Calculated properties

TaN (P-6m2), cleavage through a sheet of interstitial O in the (10-10) plane, WC-type structure, 2.95 O per nm² or 1 per 4 primitive cells of the plane, neutral cell, cut between atomic planes 1.70 Å apart, with N outermost on one side and Ta on the other / PBEsol on rescaled r2SCAN geometries (remark: not checked against measurements; may be of another magnetic state) / change in the rigid work of separation per O atom (from the pure crystal's): -2.56 eV / peak traction (in rigid separation, estimated at r2SCAN's peak opening): 53.0 GPa / relative change in the peak traction (from the pure crystal's, estimated at r2SCAN's peak opening): -15.9 %